R3m phase of InGaZnO4 with germanium impurities occupying 4% of the zinc lattice sites (4.9×10²⁰ per cm³), non-SOC calculation, crystal with distinct Ga and Zn layers, ordered array of charge-neutral dopants, undoped lattice constants from r2SCAN / LAK on r²SCAN geometries (remark: not checked against measurements) / E_F − E_C: 1.105 eV